DFT results

beta-Ga2O3 (C2/m), Si on Ga's site next to a vacancy of Ga, charge -1, spin 1/2, on the Ga site with 4 O at a mean 1.84 Å and the Ga site with 4 O at a mean 1.84 Å, about Cs symmetry, nucleus: Ga with 4 O at 1.83 to 1.87 Å, 4.14 Å from the atom with the most spin, mean of 2 alike by DD-PBE0 on HSE06 geometries (remark: this charge is never the stable one; the sign means little, as η is near 1) => ⁶⁹Ga quadrupole coupling constant 16.3 MHz
reaction SeBr<sub>4</sub>(g) + e⁻ → SeBr<sub>3</sub>⁻(g) + Br(g) by B2GP-PLYP-D3(BJ)//ωB97X-D3(BJ) (remark: not checked against measurements) => 0 K thermochemical limit for the reaction -2.66 eV